| crystal | space group | case | functional | result |
|---|---|---|---|---|
| AuSn5Se4 | I4/m, #87 | - | r²SCAN+rVV10 | shear modulus 26 GPa; elastic modulus 69 GPa |
| ZrTi3(11-20) surface | P6_3/mmc, #194 | - | r²SCAN | surface energy per unit area 2.0 J m⁻² |
| In12RuV3O28 | Imm2, #44 | - | r²SCAN | formation enthalpy -1.9 eV atom⁻¹ |
| Pb15WS48 | P1, #1 | - | r²SCAN+rVV10 | magnetic moment per atom 0.0 μ_B/atom |
| Sc20O19 | I4/m, #87 | - | r²SCAN | calculated band gap 0.0 eV |
| TlBi3Si6O18 | P3 | no spin | r²SCANh | volume per atom 14 Å^3/atom |
| Rb2Ag2ZrS4 | C222 | - | r²SCAN+rVV10 | shear modulus 15 GPa; elastic modulus 37 GPa |
| ScNbNi2Sn2 | R3m | (11-20) surface | the study of adsorption in HSE06 (starting from r²SCAN+rVV10's structures) | CO adsorption energy (HSE06) -2.30 eV |
| Tl2PbCr2O8 | R-3m, #166 | - | r²SCAN+rVV10 | CB to CB+1 separation ΔE at the CBM k-point 0.00 eV; smallest energy separation to the next band among states near the valence band maximum 0.33 eV; m_h* along the lightest direction 1.45 m_0; effective hole mass m_h* along the direction of largest mass 5.59 m_0; depth of the highest opposite-spin valence state below the valence band maximum 0.00 eV; splitting between the top two valence bands at the VBM 0.92 eV |
| Sc8CN3 | R-3m, #166 | interstitial F atom | r²SCAN | F binding energy (one added atom) 5.62 eV; volume change on inserting one F atom -1.6 Å^3; change in the cell's net magnetic moment due to a single fluorine interstitial 0.00 μ_B |
| CaLa2TiO6 | P2_1/c, #14 | - | HSE06 | magnetic moment per atom 0.0 μ_B/atom |
| Hg7Cd8RuTe8S8 | P1, #1 | - | r²SCAN+rVV10 | volumetric mass density 6.59 g/cm^3; signed distance to the hull of all other phases (positive above) 146 meV/atom; E_coh 2.45 eV atom⁻¹ |
| Sr2HfO4 | P42/ncm | Sc on Hf's site | r²SCAN, against HSE06's band edges | defect acceptor level above the valence band edge 1.15 eV; energy separation between the deepest defect level and the nearest band edge 1.15 eV |
| Ba7Sr(O2)8 | I-42m, #121 | - | PBE0 | volumetric mass density 5.54 g/cm^3; signed distance to the hull of all other phases (positive above) 10 meV/atom |
| monoclinic germanium monophosphide | - | - | r²SCAN+rVV10 | bulk modulus 34 GPa |
| ZrTiPd | P4/nmm, #129 | - | r²SCAN | weighted surface energy γ̄ (Wulff shape) 1.84 J m⁻²; flatness of the Wulff construction 1.06; elongation of the equilibrium crystal shape 1; equilibrium crystal shape (ECS) sphericity Ψ 0.96; E_f of a 5 nm nanoparticle -0.193 eV atom⁻¹ |
| Ti16AlSi31 | C2, #5 | - | r²SCAN | shear modulus 120 GPa; elastic modulus 282 GPa |
| Zr3Nb2Ge3 | P6_3/mcm, #193 | - | a learned potential, on slabs that it relaxed and DFT didn't | mean surface energy γ of the equilibrium morphology (slabs relaxed by ML force field, not by DFT) 2.28 J m⁻²; fractional contribution of the dominant facet family to the Wulff surface area, using MLFF-relaxed rather than DFT-relaxed slabs 38 %; flatness of the Wulff construction from slabs optimized with a machine-learned interatomic potential and not with DFT 1.03; elongation of the Wulff polyhedron based on surface slabs relaxed by a machine-learned force field instead of DFT 1; Wulff shape sphericity (MLIP-relaxed slabs, no DFT relaxation) 0.96 |
| ZrNb2Fe9 | P3m1, #156 | - | r²SCAN | formation enthalpy 0.0 eV atom⁻¹ |
| CuSn15Te16 | R3m | - | r²SCAN+rVV10 | volume per atom 32 Å^3/atom |
| Ta24W7Co | Fmmm, #69 | Co at infinite dilution | r²SCAN | solution energy E_sol of the solute 0.09 eV; dopant ΔH_sol at saturation 0.63 eV; change in supercell volume induced by a single dopant atom -4.5 Å^3; E_b (solute–vacancy) 0.41 eV |
| LiGeSbTe3 | P1, #1 | - | HSE06 | calculated min. direct gap 0.42 eV; calculated band gap including spin-orbit coupling 0.35 eV |
| SnIrO4 | Cmmm, #65 | - | r²SCAN | maximum magnetic moment on an individual atom 0.42 μ_B; magnetization 0.00 T; abs((N_↑ − N_↓)/(N_↑ + N_↓)) at E_F 0.00 %; ferromagnetic stabilization energy relative to the lowest competing magnetic order -6 meV per magnetic atom |
| alpha-quartz SiO2 | P3221 | Cr on Si's site | r²SCAN, against HSE06's band edges | donor transition level below the conduction band minimum 5.67 eV; defect acceptor level above the valence band edge 5.07 eV; energy separation between the deepest defect level and the nearest band edge 2.71 eV |